## monoclinic Sc₄InAlGa₂N₈ (P2/m)
GGA-PBEsol results
remark: doubtful
ε∞ (isotropic average): 10.39

## monoclinic SnGe₂N₄ (P2₁/m)
GGA-PBEsol results
remark: doubtful
ε∞ (isotropic average): 5.733
directionally averaged long-wavelength refractive index: 2.394

## orthorhombic ordered Hf₀.₂₅Ti₀.₇₅O₂ (C222)
GGA-PBEsol results
ε∞ (isotropic average): 5.989
directionally averaged long-wavelength refractive index: 2.447

## cubic ordered Li₂Se₀.₂₅S₀.₇₅ (Pm3̄m)
GGA-PBE results
ε∞ (isotropic average): 4.005
directionally averaged long-wavelength refractive index: 2.001
linear birefringence (e-ray index minus o-ray index): 0.000

## monoclinic ordered CdAs₁.₅P₀.₅ (C2)
GGA-PBEsol results
remark: doubtful
ε∞ (isotropic average): 14.63
directionally averaged long-wavelength refractive index: 3.825

## half-Heusler HfPtGe
AM05 results
ε∞ (isotropic average): 16.73
directionally averaged long-wavelength refractive index: 4.090
linear birefringence (e-ray index minus o-ray index): 0.000

## wurtzite MgSe (P63mc)
GGA-PBEsol results
ε∞ (isotropic average): 4.725
directionally averaged long-wavelength refractive index: 2.174
linear birefringence (e-ray index minus o-ray index): 0.031
experimental value: MgSe (phase not stated): refractive index = 2.42 (at 589 nm); MgSe (rock salt, Fm-3m): electronic permittivity = 5.9

## ScGe2NbO8 (I-4m2)
GGA-PBEsol results
ε∞ (isotropic average): 5.060
directionally averaged long-wavelength refractive index: 2.249
linear birefringence (e-ray index minus o-ray index): 0.129

## monoclinic Y₂Sc₂AlN₅ (Cm)
GGA-PBE results
remark: doubtful
ε∞ (isotropic average): 9.569
directionally averaged long-wavelength refractive index: 3.093

## monoclinic Na₆BiSbO₈ (P2)
GGA-PBE results
remark: doubtful
ε∞ (isotropic average): 3.739
directionally averaged long-wavelength refractive index: 1.934

## TiGeO4 (Cmmm)
GGA-PBE results
remark: doubtful
ε∞ (isotropic average): 6.027
directionally averaged long-wavelength refractive index: 2.455

## Ba2F2ClI (P4mm)
GGA-PBEsol results
ε∞ (isotropic average): 3.362
directionally averaged long-wavelength refractive index: 1.834
linear birefringence (e-ray index minus o-ray index): -0.046

## Cs5RbO6 (Imm2)
GGA-PBEsol results
ε∞ (isotropic average): 3.210
directionally averaged long-wavelength refractive index: 1.792

## Be2Br3Cl (Cm)
PBE+D3(BJ) results
ε∞ (isotropic average): 2.986
directionally averaged long-wavelength refractive index: 1.728

## orthorhombic Si₂GeN₄ (Imma)
r²SCAN+D3(BJ)-ATM results
ε∞ (isotropic average): 5.326

## rhombohedral LiAgTaNbO₆ (R3)
GGA-PBEsol results
ε∞ (isotropic average): 6.183
directionally averaged long-wavelength refractive index: 2.487
linear birefringence (e-ray index minus o-ray index): -0.044

## zircon-type YAsO4 (I41/amd)
GGA-PBE results
ε∞ (isotropic average): 3.595
directionally averaged long-wavelength refractive index: 1.896
linear birefringence (e-ray index minus o-ray index): 0.143

## KAgCu6O4 (R-3m)
GGA-PBEsol results
remark: doubtful
ε∞ (isotropic average): 7.005

## rhombohedral InGaO₃ (R3c)
GGA-PBEsol results
ε∞ (isotropic average): 4.784
directionally averaged long-wavelength refractive index: 2.187

## monoclinic Lu₄S₅O (C2)
GGA-PBEsol results
ε∞ (isotropic average): 6.575
directionally averaged long-wavelength refractive index: 2.564

## GaAlSbAs (I212121)
GGA-PBE results
remark: doubtful
ε∞ (isotropic average): 14.06

## trigonal Al₃GaTe₂Se₂ (P3m1)
PBE+D3(BJ) results
remark: doubtful
ε∞ (isotropic average): 7.975

## orthorhombic ordered AlP₀.₅As₀.₅ (Pmn2₁)
GGA-PBEsol results
remark: doubtful
ε∞ (isotropic average): 8.941

## Al3GaP4 (P-43m)
GGA-PBE results
ε∞ (isotropic average): 8.738
directionally averaged long-wavelength refractive index: 2.956
linear birefringence (e-ray index minus o-ray index): 0.000

## cubic Li₃NbS₄ (P4̄3m)
GGA-PBE results
ε∞ (isotropic average): 3.106
directionally averaged long-wavelength refractive index: 1.762
linear birefringence (e-ray index minus o-ray index): 0.000

## ilmenite-type lithium metatantalate
r²SCAN+D3(BJ) results
ε∞ (isotropic average): 3.910
directionally averaged long-wavelength refractive index: 1.977
linear birefringence (e-ray index minus o-ray index): -0.323
experimental value: LiTaO3 (R3c): electronic permittivity = 4.497 (single crystal, in the basal plane, 300 K, polarized infrared reflectivity), size of the birefringence = 0.002 (stoichiometric composition); LiTaO3 (trigonal, R3c): refractive index = 2.176 (at 633 nm)

## Al2SSe (P-6m2)
PBE+D3(BJ) results
ε∞ (isotropic average): 6.349

## cubic Na₄MoWO₈ (F4̄3m)
GGA-PBEsol results
ε∞ (isotropic average): 2.902
directionally averaged long-wavelength refractive index: 1.704
linear birefringence (e-ray index minus o-ray index): 0.000

## orthorhombic zinc metasilicate (Ibam)
GGA-PBEsol results
ε∞ (isotropic average): 2.701
directionally averaged long-wavelength refractive index: 1.643
experimental value: ZnSiO3 (amorphous): refractive index = 1.65 (at 589 nm)

## hexagonal Mg₂Zr₃O₈ (P6₃mc)
GGA-PBE results
ε∞ (isotropic average): 4.059
directionally averaged long-wavelength refractive index: 2.015

## WMoTe4 (Cm)
PBE+D3(BJ) results
remark: doubtful
ε∞ (isotropic average): 17.48
directionally averaged long-wavelength refractive index: 4.180

## Ga2AlInS6 (R3)
r²SCAN results
ε∞ (isotropic average): 8.100
directionally averaged long-wavelength refractive index: 2.846